Crystal & Method & Remark & ΔE$_{rxn}$ (species adsorbed separately) [eV] \\
\hline
surface reaction CH$_{3}$C(CH)O(ads) + O(ads) → CH$_{3}$C(C)O(ads) + OH(ads) on Ru(10-15) & RPBE//rev-vdW-DF2 & not checked against measurements & -0.40 \\